DFT results

- 4H-SiC in P63mc, P on C's site next to interstitial O, 4H polytype, charge 0, spin 1/2, on the quasi-cubic site of C, about C1 symmetry, nucleus: O with 1 P at 1.56 Å and 1 Si at 1.62 Å, part of the defect, 1.62 Å from the atom with the most spin: hybrid DFT (HSE06) (remark: this charge is never the stable one; probably depends on the cell's size; sensitive to the k-mesh) ¹⁷O isotropic hyperfine coupling constant -48.6 MHz, anisotropic ¹⁷O hyperfine coupling constant b (A∥ = a + 2b) -1.08 MHz, CQ(¹⁷O) -5.39 MHz, asymmetry parameter η 0.73, local spin population from Voronoi analysis 0.017 electrons, s-orbital spin population in the atom's PAW sphere 0.005 electrons
- α-aluminum oxide in R-3c, point defect Tc_Al, charge 0, spin 1, about C1 symmetry, nucleus: O with 3 Al at 1.84 to 2.01 Å and 1 Tc at 2.05 Å, 2.05 Å from the atom with the most spin: hybrid DFT (HSE06) ¹⁷O isotropic hyperfine coupling constant -1.49 MHz, anisotropic ¹⁷O hyperfine coupling constant b (A∥ = a + 2b) -2.88 MHz, CQ(¹⁷O) 2.58 MHz, asymmetry parameter η 0.42, local spin population from Voronoi analysis 0.033 electrons, p-orbital spin population in the atom's PAW sphere 0.012 electrons
- o-hafnia in Pca21, O_i-O_i, charge -1, spin 1/2, about C1 symmetry, nucleus: O with 1 O at 2.01 Å and 3 Hf at 2.05 to 2.47 Å, part of the defect and with the most spin: r2SCAN on HSE06 geometries (remark: this charge is never the stable one; the electron may be partly the host's own; in a test radical the isotropic part was over 25% off the all-electron value) ¹⁷O isotropic hyperfine coupling constant -88.1 MHz, anisotropic ¹⁷O hyperfine coupling constant b (A∥ = a + 2b) -85.5 MHz
- c-indium(III) oxide, point defect Co_In, charge -1, spin 3/2, on the In site with 6 O at a mean 2.19 Å, about C2 symmetry, nucleus: O with 1 Co at 2.09 Å and 3 In at 2.16 to 2.19 Å, 2.09 Å from the atom with the most spin, mean of 2 alike: PBEsol on HSE06 geometries ¹⁷O isotropic hyperfine coupling constant -14.7 MHz, anisotropic ¹⁷O hyperfine coupling constant b (A∥ = a + 2b) -2.76 MHz, CQ(¹⁷O) 1.33 MHz, local spin population from Voronoi analysis 0.069 electrons
- rutile SnO2 in P42/mnm, Cd on Sn's site, charge +1, spin 3/2, about C1 symmetry, nucleus: O with 2 Sn at 2.12 to 2.13 Å and 1 Cd at 2.31 Å, with the most spin, mean of 2 alike: hybrid DFT (HSE06) ¹⁷O isotropic hyperfine coupling constant -15.7 MHz, anisotropic ¹⁷O hyperfine coupling constant b (A∥ = a + 2b) -42.8 MHz, CQ(¹⁷O) -13.7 MHz, asymmetry parameter η 0.49, local spin population from Voronoi analysis 0.869 electrons, s-orbital spin population in the atom's PAW sphere 0.013 electrons
- MgO in Fm-3m, Na on Mg's site next to a vacancy of Mg, charge +1, spin 2, about C2v symmetry, nucleus: O with 6 Mg at 2.07 to 2.14 Å, 5.01 Å from the atom with the most spin, mean of 4 alike: PBEsol on HSE06 geometries ¹⁷O isotropic hyperfine coupling constant -0.27 MHz, anisotropic ¹⁷O hyperfine coupling constant b (A∥ = a + 2b) -1.42 MHz, CQ(¹⁷O) -0.57 MHz, local spin population from Voronoi analysis 0.040 electrons
- rutile germania, point defect Y_Ge, charge +1, spin 1, about C2v symmetry, nucleus: O with 2 Ge at 1.94 to 1.98 Å and 1 Y at 2.32 Å, with the most spin, mean of 2 alike: PBEsol on HSE06 geometries (remark: not a gapped ground state in this method) ¹⁷O isotropic hyperfine coupling constant -9.20 MHz, anisotropic ¹⁷O hyperfine coupling constant b (A∥ = a + 2b) -33.6 MHz, CQ(¹⁷O) -3.64 MHz, local spin population from Voronoi analysis 0.452 electrons
- α-quartz silicon dioxide in P3221, S_O-Mg_Si, charge +1, spin 1/2, about C1 symmetry, nucleus: O with 1 S at 1.59 Å and 1 Si at 1.72 Å, 1.59 Å from the atom with the most spin: r2SCAN on HSE06 geometries (remark: this charge is never the stable one; in a test radical the isotropic part was over 25% off the all-electron value) ¹⁷O isotropic hyperfine coupling constant -23.9 MHz, anisotropic ¹⁷O hyperfine coupling constant b (A∥ = a + 2b) -23.7 MHz
- rutile TiO2 in P42/mnm, Ga on Ti's site next to Ga on Ti's site, charge -1, spin 1/2, about C2 symmetry, nucleus: O with 2 Ga at 2.04 Å and 1 Ti at 2.16 Å, with the most spin: r2SCAN on HSE06 geometries (remark: this charge is never the stable one; in a test radical the isotropic part was over 25% off the all-electron value) ¹⁷O isotropic hyperfine coupling constant -98.5 MHz, anisotropic ¹⁷O hyperfine coupling constant b (A∥ = a + 2b) -119 MHz
- hexagonal lanthana in P-3m1, point defect Cr_La, charge +1, spin 1, about C3v symmetry, nucleus: O with 1 Cr at 1.77 Å and 3 La at 2.62 to 2.69 Å, 1.77 Å from the atom with the most spin, mean of 3 alike: PBEsol on HSE06 geometries ¹⁷O isotropic hyperfine coupling constant 1.76 MHz, anisotropic ¹⁷O hyperfine coupling constant b (A∥ = a + 2b) -5.77 MHz, CQ(¹⁷O) -2.08 MHz, local spin population from Voronoi analysis 0.035 electrons
- beta-gallium(III) oxide, Si_Ga-Be_Ga, charge +1, spin 1/2, on the Ga site with 4 O at a mean 1.84 Å and the Ga site with 4 O at a mean 1.84 Å, about Cs symmetry, nucleus: O with 1 Be at 1.60 Å and 2 Ga at 1.83 to 1.93 Å, 2.7 Å from the atom with the most spin, mean of 2 alike: r2SCAN on HSE06 geometries (remark: in a test radical the isotropic part was over 25% off the all-electron value) ¹⁷O isotropic hyperfine coupling constant -5.66 MHz, anisotropic ¹⁷O hyperfine coupling constant b (A∥ = a + 2b) -7.13 MHz
- wurtzite zinc(II) oxide, Cu_Zn-Al_Zn, charge +1, spin 1/2, about Cs symmetry, nucleus: O with 1 Cu at 1.93 Å and 3 Zn at 1.97 to 1.99 Å, 1.93 Å from the atom with the most spin, mean of 2 alike: hybrid DFT (HSE06) ¹⁷O isotropic hyperfine coupling constant -14.8 MHz, anisotropic ¹⁷O hyperfine coupling constant b (A∥ = a + 2b) -9.63 MHz, CQ(¹⁷O) -0.86 MHz, asymmetry parameter η 0.15, local spin population from Voronoi analysis 0.051 electrons, s-orbital spin population in the atom's PAW sphere 0.002 electrons
- sinoite (disilicon dinitride oxide), O_N-C_N, charge +1, spin 1/2, about C1 symmetry, nucleus: O with 3 Si at 1.76 to 1.80 Å, part of the defect, 2.8 Å from the atom with the most spin: hybrid DFT (HSE06) ¹⁷O isotropic hyperfine coupling constant 1.79 MHz, anisotropic ¹⁷O hyperfine coupling constant b (A∥ = a + 2b) 0.17 MHz, CQ(¹⁷O) 6.40 MHz, asymmetry parameter η 0.07, local spin population from Voronoi analysis 0.000 electrons, p-orbital spin population in the atom's PAW sphere -0.001 electrons
- C in Fd-3m, Mg on C's site next to O on C's site, charge +2, spin 1, about C3v symmetry, nucleus: O with 3 C at 1.58 Å and 1 Mg at 1.77 Å, part of the defect, 3.03 Å from the atom with the most spin: DD-PBE0 on HSE06 geometries ¹⁷O isotropic hyperfine coupling constant 9.56 MHz, anisotropic ¹⁷O hyperfine coupling constant b (A∥ = a + 2b) 0.12 MHz, CQ(¹⁷O) 11.8 MHz, local spin population from Voronoi analysis 0.002 electrons
- zircon-type ZrSiO4, V_O-V_O, charge -1, spin 1/2, about C2 symmetry, nucleus: O with 1 Si at 1.61 Å and 2 Zr at 2.21 to 2.24 Å, 2.24 Å from the atom with the most spin, mean of 2 alike: hybrid DFT (HSE06) (remark: this charge is never the stable one) ¹⁷O isotropic hyperfine coupling constant 3.86 MHz, anisotropic ¹⁷O hyperfine coupling constant b (A∥ = a + 2b) -1.77 MHz, local spin population from Voronoi analysis 0.033 electrons, s-orbital spin population in the atom's PAW sphere -0.001 electrons, p-orbital spin population in the atom's PAW sphere 0.003 electrons
- cubic yttria, point defect Cu_Y, charge -1, spin 1/2, on the Y site with 6 O at a mean 2.28 Å, about C1 symmetry, nucleus: O with 1 Cu at 2.13 Å and 3 Y at 2.24 to 2.34 Å, 2.13 Å from the atom with the most spin: PBEsol on HSE06 geometries ¹⁷O isotropic hyperfine coupling constant -32.8 MHz, anisotropic ¹⁷O hyperfine coupling constant b (A∥ = a + 2b) -18.8 MHz, CQ(¹⁷O) -3.29 MHz, local spin population from Voronoi analysis 0.122 electrons